{"formula": "MoO2Cl2", "sg": "Cc", "xc": "r2SCAN with independent particles and HSE06's gap, where absorption reaches 1 per μm", "remark": "by direct transitions alone, 0.22 eV above the indirect gap", "E(α = 1 μm⁻¹) [eV]": 3.49}